{"formula": "Ag2BaP2", "sg": "I4/mmm, No. 139", "xc": "DFT (r2SCAN)", "V_zz at the P nucleus [×10²¹ V/m²]": 10.2, "(V_xx − V_yy)/V_zz at the P site": 0.00}
{"formula": "InNi6Ta", "sg": "P4/mmm, No. 123", "xc": "DFT (r2SCAN)", "V_zz at the Ta nucleus [×10²¹ V/m²]": 3.16, "(V_xx − V_yy)/V_zz at the Ta site": 0.00, "magnitude of C_Q(Ta) [MHz]": 243, "highest pure quadrupole resonance frequency of tantalum [MHz]": 52.0, "V_zz at the In nucleus [×10²¹ V/m²]": 1.27, "(V_xx − V_yy)/V_zz at the In site": 0.00}
{"formula": "Sn2Ni2SrO7", "sg": "I4/mmm, No. 139", "xc": "r2SCAN+U", "V_zz at the Sr nucleus [×10²¹ V/m²]": -2.55, "(V_xx − V_yy)/V_zz at the Sr site": 0.01, "magnitude of C_Q(Sr) [MHz]": 18.8, "highest pure quadrupole resonance frequency of strontium [MHz]": 3.14, "V_zz at the Ni nucleus [×10²¹ V/m²]": 2.16, "(V_xx − V_yy)/V_zz at the Ni site": 0.01}
{"formula": "C7H7Ag2BrO8S", "sg": "P-1", "xc": "r2SCAN+rVV10", "V_zz at the S nucleus [×10²¹ V/m²]": 0.88, "(V_xx − V_yy)/V_zz at the S site": 0.60, "magnitude of C_Q(S) [MHz]": 1.48, "highest pure quadrupole resonance frequency of sulfur [MHz]": 0.782, "V_zz at the Br nucleus [×10²¹ V/m²]": 76.3, "(V_xx − V_yy)/V_zz at the Br site": 0.09}
{"formula": "FeMnY2Ge2C", "sg": "Cm, No. 8", "xc": "DFT (r2SCAN)", "V_zz at the Mn nucleus [×10²¹ V/m²]": -5.01, "(V_xx − V_yy)/V_zz at the Mn site": 0.04, "magnitude of C_Q(Mn) [MHz]": 40.0, "highest pure quadrupole resonance frequency of manganese [MHz]": 12.0, "V_zz at the Fe nucleus [×10²¹ V/m²]": 4.70, "(V_xx − V_yy)/V_zz at the Fe site": 0.93}
{"formula": "double perovskite calcium magnesium tungstate", "xc": "DFT (r2SCAN)", "V_zz at the Ca nucleus [×10²¹ V/m²]": -2.12, "(V_xx − V_yy)/V_zz at the Ca site": 0.19, "magnitude of C_Q(Ca) [MHz]": 2.09, "highest pure quadrupole resonance frequency of calcium [MHz]": 0.446, "V_zz at the Mg nucleus [×10²¹ V/m²]": -0.27, "(V_xx − V_yy)/V_zz at the Mg site": 0.43}
{"formula": "Tl4SeS2", "sg": "Cmcm, No. 63", "xc": "r2SCAN+rVV10", "V_zz at the Se nucleus [×10²¹ V/m²]": -23.0, "(V_xx − V_yy)/V_zz at the Se site": 0.63, "V_zz at the S nucleus [×10²¹ V/m²]": 11.7, "(V_xx − V_yy)/V_zz at the S site": 0.07, "magnitude of C_Q(S) [MHz]": 19.7, "highest pure quadrupole resonance frequency of sulfur [MHz]": 9.85}
{"formula": "SnMgTm", "sg": "I4/mmm, No. 139", "xc": "DFT (r2SCAN)", "V_zz at the Mg nucleus [×10²¹ V/m²]": 0.49, "(V_xx − V_yy)/V_zz at the Mg site": 0.05, "magnitude of C_Q(Mg) [MHz]": 2.34, "highest pure quadrupole resonance frequency of magnesium [MHz]": 0.701, "V_zz at the Sn nucleus [×10²¹ V/m²]": 6.48, "(V_xx − V_yy)/V_zz at the Sn site": 0.00}
{"formula": "cobalt monogermanide", "sg": "P63/mmc, No. 194", "xc": "DFT (r2SCAN)", "V_zz at the Co nucleus [×10²¹ V/m²]": -3.77, "(V_xx − V_yy)/V_zz at the Co site": 0.00, "magnitude of C_Q(Co) [MHz]": 38.3, "highest pure quadrupole resonance frequency of cobalt [MHz]": 8.21, "V_zz at the Ge nucleus [×10²¹ V/m²]": 3.66, "(V_xx − V_yy)/V_zz at the Ge site": 0.00}
{"formula": "SnMoP2O8", "sg": "C2/m, No. 12", "xc": "r2SCAN+U", "V_zz at the Sn nucleus [×10²¹ V/m²]": -8.49, "(V_xx − V_yy)/V_zz at the Sn site": 0.63, "V_zz at the Mo nucleus [×10²¹ V/m²]": 14.8, "(V_xx − V_yy)/V_zz at the Mo site": 0.69, "magnitude of C_Q(Mo) [MHz]": 7.87, "highest pure quadrupole resonance frequency of molybdenum [MHz]": 2.19}
{"formula": "ZnSrBaSe3", "sg": "Pnma, No. 62", "xc": "r2SCAN+rVV10", "V_zz at the Ba nucleus [×10²¹ V/m²]": -2.69, "(V_xx − V_yy)/V_zz at the Ba site": 0.68, "magnitude of C_Q(Ba) [MHz]": 15.4, "highest pure quadrupole resonance frequency of barium [MHz]": 8.26, "V_zz at the Sr nucleus [×10²¹ V/m²]": 3.17, "(V_xx − V_yy)/V_zz at the Sr site": 0.64}
{"formula": "Zr3P", "sg": "P42/n, No. 86", "xc": "DFT (r2SCAN)", "V_zz at the P nucleus [×10²¹ V/m²]": -0.93, "(V_xx − V_yy)/V_zz at the P site": 0.89}
{"formula": "Al2GaTi9", "sg": "P4/mmm, No. 123", "xc": "DFT (r2SCAN)", "V_zz at the Ga nucleus [×10²¹ V/m²]": 0.11, "(V_xx − V_yy)/V_zz at the Ga site": 0.00, "magnitude of C_Q(Ga) [MHz]": 0.445, "highest pure quadrupole resonance frequency of gallium [MHz]": 0.222, "V_zz at the Al nucleus [×10²¹ V/m²]": -0.14, "(V_xx − V_yy)/V_zz at the Al site": 0.00}
{"formula": "Cs2ZrAs2O8", "sg": "P-3, No. 147", "xc": "DFT (r2SCAN)", "V_zz at the Cs nucleus [×10²¹ V/m²]": -2.72, "(V_xx − V_yy)/V_zz at the Cs site": 0.00, "magnitude of C_Q(Cs) [MHz]": 0.225, "highest pure quadrupole resonance frequency of cesium [MHz]": 0.048, "V_zz at the Zr nucleus [×10²¹ V/m²]": 1.86, "(V_xx − V_yy)/V_zz at the Zr site": 0.00}
{"formula": "Al4PdMn3", "sg": "Pmmm, No. 47", "xc": "DFT (r2SCAN)", "V_zz at the Pd nucleus [×10²¹ V/m²]": 9.43, "(V_xx − V_yy)/V_zz at the Pd site": 0.28, "magnitude of C_Q(Pd) [MHz]": 151, "highest pure quadrupole resonance frequency of palladium [MHz]": 44.5}
{"formula": "BeAgSrF5", "sg": "Cmcm, No. 63", "xc": "DFT (r2SCAN)", "V_zz at the Ag nucleus [×10²¹ V/m²]": -13.6, "(V_xx − V_yy)/V_zz at the Ag site": 0.65, "V_zz at the Sr nucleus [×10²¹ V/m²]": 1.13, "(V_xx − V_yy)/V_zz at the Sr site": 0.66, "magnitude of C_Q(Sr) [MHz]": 8.35, "highest pure quadrupole resonance frequency of strontium [MHz]": 1.34}
{"formula": "Np2LaNa3Se6", "sg": "C2/m, No. 12", "xc": "r2SCAN+rVV10", "V_zz at the La nucleus [×10²¹ V/m²]": 3.88, "(V_xx − V_yy)/V_zz at the La site": 0.07, "magnitude of C_Q(La) [MHz]": 19.3, "highest pure quadrupole resonance frequency of lanthanum [MHz]": 4.14}
{"formula": "Cr2Ag2GeS6", "sg": "C2/m, No. 12", "xc": "DFT (r2SCAN)", "V_zz at the Ge nucleus [×10²¹ V/m²]": -3.37, "(V_xx − V_yy)/V_zz at the Ge site": 0.11, "magnitude of C_Q(Ge) [MHz]": 16.0, "highest pure quadrupole resonance frequency of germanium [MHz]": 2.66}
{"formula": "Zn5Ni2", "sg": "P4/mbm, No. 127", "xc": "DFT (r2SCAN)", "V_zz at the Ni nucleus [×10²¹ V/m²]": -1.49, "(V_xx − V_yy)/V_zz at the Ni site": 0.58, "magnitude of C_Q(Ni) [MHz]": 5.85, "highest pure quadrupole resonance frequency of nickel [MHz]": 3.09}
{"formula": "D019 yttrium trialuminide", "xc": "DFT (r2SCAN)", "V_zz at the Y nucleus [×10²¹ V/m²]": 1.96, "(V_xx − V_yy)/V_zz at the Y site": 0.00, "V_zz at the Al nucleus [×10²¹ V/m²]": 0.21, "(V_xx − V_yy)/V_zz at the Al site": 0.68, "magnitude of C_Q(Al) [MHz]": 0.745, "highest pure quadrupole resonance frequency of aluminum [MHz]": 0.208}
{"formula": "Ir2ZnSr6O12", "sg": "C2/m, No. 12", "xc": "DFT (r2SCAN)", "V_zz at the Zn nucleus [×10²¹ V/m²]": -6.14, "(V_xx − V_yy)/V_zz at the Zn site": 0.02, "magnitude of C_Q(Zn) [MHz]": 18.1, "highest pure quadrupole resonance frequency of zinc [MHz]": 5.43}
{"formula": "NiCoFe4", "sg": "C2/m, No. 12", "xc": "DFT (r2SCAN)", "V_zz at the Co nucleus [×10²¹ V/m²]": 0.97, "(V_xx − V_yy)/V_zz at the Co site": 0.12, "magnitude of C_Q(Co) [MHz]": 9.86, "highest pure quadrupole resonance frequency of cobalt [MHz]": 2.11, "V_zz at the Ni nucleus [×10²¹ V/m²]": 1.83, "(V_xx − V_yy)/V_zz at the Ni site": 0.27}
{"formula": "InTl3Cs2I6", "sg": "C2/m, No. 12", "xc": "r2SCAN+rVV10", "V_zz at the Cs nucleus [×10²¹ V/m²]": -1.85, "(V_xx − V_yy)/V_zz at the Cs site": 0.75, "magnitude of C_Q(Cs) [MHz]": 0.154, "highest pure quadrupole resonance frequency of cesium [MHz]": 0.031, "V_zz at the In nucleus [×10²¹ V/m²]": -1.72, "(V_xx − V_yy)/V_zz at the In site": 0.14}
{"formula": "GaCdIBr4", "sg": "C2/m, No. 12", "xc": "r2SCAN+rVV10", "V_zz at the I nucleus [×10²¹ V/m²]": -48.2, "(V_xx − V_yy)/V_zz at the I site": 0.25, "magnitude of C_Q(I) [MHz]": 802, "highest pure quadrupole resonance frequency of iodine [MHz]": 238}
{"formula": "NbTiHf2O", "sg": "P4/mmm, No. 123", "xc": "DFT (r2SCAN)", "V_zz at the Hf nucleus [×10²¹ V/m²]": 11.9, "(V_xx − V_yy)/V_zz at the Hf site": 0.01, "magnitude of C_Q(Hf) [MHz]": 971, "highest pure quadrupole resonance frequency of hafnium [MHz]": 208, "V_zz at the Ti nucleus [×10²¹ V/m²]": -1.23, "(V_xx − V_yy)/V_zz at the Ti site": 0.00}
{"formula": "Cs3Cd4F12", "sg": "Im-3m", "xc": "DFT (r2SCAN)", "V_zz at the F nucleus [×10²¹ V/m²]": 13.1, "(V_xx − V_yy)/V_zz at the F site": 0.05}
{"formula": "Rb2ZrP2O8", "sg": "P-3, No. 147", "xc": "DFT (r2SCAN)", "V_zz at the Rb nucleus [×10²¹ V/m²]": -2.69, "(V_xx − V_yy)/V_zz at the Rb site": 0.00, "magnitude of C_Q(Rb) [MHz]": 8.68, "highest pure quadrupole resonance frequency of rubidium [MHz]": 4.34, "V_zz at the Zr nucleus [×10²¹ V/m²]": 1.32, "(V_xx − V_yy)/V_zz at the Zr site": 0.00}
{"formula": "PtFeMn2", "sg": "I-4m2, No. 119", "xc": "DFT (r2SCAN)", "V_zz at the Fe nucleus [×10²¹ V/m²]": 8.80, "(V_xx − V_yy)/V_zz at the Fe site": 0.00}
{"formula": "Ta4Zr2C3As3", "sg": "C2/c, No. 15", "xc": "DFT (r2SCAN)", "V_zz at the Zr nucleus [×10²¹ V/m²]": -2.67, "(V_xx − V_yy)/V_zz at the Zr site": 0.35, "magnitude of C_Q(Zr) [MHz]": 11.3, "highest pure quadrupole resonance frequency of zirconium [MHz]": 3.32}
{"formula": "CuCeCsS3", "sg": "Cmcm, No. 63", "xc": "r2SCAN+rVV10", "V_zz at the Cs nucleus [×10²¹ V/m²]": 6.68, "(V_xx − V_yy)/V_zz at the Cs site": 0.82, "magnitude of C_Q(Cs) [MHz]": 0.554, "highest pure quadrupole resonance frequency of cesium [MHz]": 0.110, "V_zz at the Ce nucleus [×10²¹ V/m²]": 6.39, "(V_xx − V_yy)/V_zz at the Ce site": 0.52}
{"formula": "LaSc3Te6", "sg": "P21/m", "xc": "r2SCAN+rVV10", "V_zz at the La nucleus [×10²¹ V/m²]": 2.43, "(V_xx − V_yy)/V_zz at the La site": 0.92, "magnitude of C_Q(La) [MHz]": 12.1, "highest pure quadrupole resonance frequency of lanthanum [MHz]": 2.36}
{"formula": "scandium monocarbide", "sg": "Pnma, No. 62", "xc": "DFT (r2SCAN)", "V_zz at the C nucleus [×10²¹ V/m²]": 1.20, "(V_xx − V_yy)/V_zz at the C site": 0.28}